Simulation summary

[r²SCAN+rVV10] lanthanum bismuth sulfide (La4Bi2S9) in Pnma, orthorhombic, (201) surface, LaS-terminated, with S and La beneath: shift of the outer S atoms toward the vacuum, relative to the slab midplane = -0.09 angstrom, shift of the outer La atoms toward the vacuum, relative to the slab midplane = -0.49 angstrom
[r2SCAN meta-GGA] sodium silver arsenide (Na2AgAs) in Cmcm, orthorhombic, (100) surface, Na-terminated, with AgAs beneath: azimuthally averaged tensile surface stress = 0.5 N/m
[r²SCAN with HSE06 band edges] beta-calcium tetraborate, C_{O}, crystallographic site 4b, atomic coordinates (0.23, 0.86, 0.66) (remark: further charges may be stable): emission linewidth at 300 K for hole capture by the -2 charge state = 0.91 eV
[r2SCAN meta-GGA] intermetallic Sc4Ru3Al in R-3m, rhombohedral, (0001) surface, Sc-terminated, with Ru beneath: work function Φ = 3.24 eV
[r²SCAN+rVV10 with HSE06 band edges] SnB2O3F2 in P31m, trigonal, Sb_{Sn} (remark: further charges may be stable): zero-phonon energy for hole capture at a centre of charge 0 = 3.51 eV, reorganization energy for hole capture by the q = 0 defect = 1.55 eV, average vibrational quantum for hole capture by a center of charge 0 = 61 meV, lower limit on the Huang–Rhys factor for hole capture by a center of charge 0 = 25.3, classical activation energy for non-radiative capture of a hole by the defect with charge 0 = 0.62 eV, PL peak position for radiative hole capture by the 0 charge state = 1.96 eV
[HSE06 hybrid DFT] yttrium magnesium vanadium oxide (Y2MgVO6) in P2_1/c, monoclinic, (001) surface, terminated by 1.5 O (out of 2 O), with MgV beneath, from the bulk band edges: ionisation energy = 5.82 eV
[r2SCAN meta-GGA] Gd3Ir in Pnma, (001) surface, ending in Ir over Gd: work function Φ = 3.17 eV
[r²SCAN with HSE06 band edges] α-strontium cyanamide in Pnma, orthorhombic, Cu_{i}: zero-phonon energy for hole capture at a centre of charge 0 = 3.57 eV, reorganization energy for hole capture by the q = 0 defect = 1.42 eV, average vibrational quantum for hole capture by a center of charge 0 = 67 meV, classical activation energy for non-radiative capture of a hole by the defect with charge 0 = 0.81 eV, PL peak position for radiative hole capture by the 0 charge state = 2.15 eV, emission linewidth at 300 K for hole capture by the 0 charge state = 0.78 eV
[r²SCAN+U+rVV10] molysite (FeCl3) in R-3, (10-14) surface, ending in Cl over FeCl2: surface energy = 0.24 J m-2
[r2SCAN meta-GGA] baddeleyite (zirconium dioxide), nearest-neighbor C_{O}–Ge_{Zr} pair (remark: the host may rearrange around C_O(+4)): E_bind (energy released on pairing) for C_{O}⁺⁴ + Ge_{Zr}⁰ → (C_{O}–Ge_{Zr})⁺⁴ = 2.18 eV
[r2SCAN meta-GGA] calcium copper fluoride (Ca2CuF8) in C2/m, monoclinic, (20-1) surface, F-terminated, with F and Ca beneath (remark: The electron affinity lies outside the usual range, so it may be wrong): energy of filled surface states above the top of the valence band = 0.12 eV, azimuthally averaged tensile surface stress = 0.9 N/m
[HSE06 hybrid DFT] HZO in P2_1, monoclinic, Hf_{i} (remark: further charges may be stable): E(+4/+3) - E_VBM = 3.53 eV, E_CBM - E(+4/+3) = 2.20 eV, E(+3/+2) - E_VBM = 4.09 eV, E_CBM - E(+3/+2) = 1.65 eV, E(+2/+1) - E_VBM = 4.23 eV, E_CBM - E(+2/+1) = 1.51 eV
[r²SCAN with HSE06 band edges] RbTmP4O12 in P2_1/c, monoclinic, Mg_{Tm} (remark: further charges may be stable): number of unpaired spins in the 0 charge state (4f electrons not counted) = 1, number of unpaired spins in the -1 charge state (4f electrons not counted) = 0.00
[r2SCAN meta-GGA] lanthanum chromium selenide (LaCrSe3) in Pnma, orthorhombic, (001) surface, Se-terminated, with La beneath: shift of the outer Se atoms toward the vacuum, relative to the slab midplane = 0.08 angstrom
[r2SCAN meta-GGA] intermetallic YHfRu2 in P4/mmm, tetragonal, (110) surface, YHfRu2-terminated, with YHfRu2 beneath: surface energy = 2.03 J m-2
[r²SCAN with HSE06 band edges] BaTe2O6 in Cmcm, orthorhombic, N_{O}, 4c (0, 0.95, 0.25): photoluminescence linewidth at 300 K for recombination of a conduction-band electron with the defect in charge state 0 = 0.64 eV
[r2SCAN meta-GGA] gadolinium dihydride in Fm-3m, cubic: Gd–H nearest-neighbor distance = 2.29 angstrom
[HSE06 hybrid DFT] aluminum nitride in P6_3mc, hexagonal, Au_{i} diffusion, wurtzite, q = +1: (0 0 1) in-plane migration barrier = 1.12 eV
[DD-RSH-CAM] β-platinum dioxide, V_{O} (remark: further charges may be stable): E(+1/0) - E_VBM = 0.25 eV, E_CBM - E(+1/0) = 1.78 eV
[r2SCAN meta-GGA] Cr4AlB6 in Cmmm, (001) surface, ending in half a plane of Cr over AlB6: surface energy = 3.08 J m-2
[r²SCAN+rVV10] sodium iridium hydride (Na2IrH7) in C2/c, monoclinic: calculated VBM–CBM gap = 4.00 eV
[HSE06 hybrid DFT] A-type lanthana, C_{La} (remark: C_La can rearrange into a lower defect): metastable E(+1/0) - E_VBM = 4.75 eV, metastable E_CBM - E(+1/0) = 0.55 eV, metastable E(0/−1) - E_VBM = 3.34 eV, metastable E_CBM - E(0/−1) = 1.96 eV, metastable E(−1/−2) - E_VBM = 4.45 eV, metastable E_CBM - E(−1/−2) = 0.86 eV
[HSE06 hybrid DFT] MnGeCl4 in C2/m: calculated bandgap in the monolayer limit = 4.14 eV
[r²SCAN+U] Ba2CrO4 in P21/c, (011) surface, ending in O over O and Ba: μ_loc (topmost Cr atoms) = 1.47 Bohr magnetons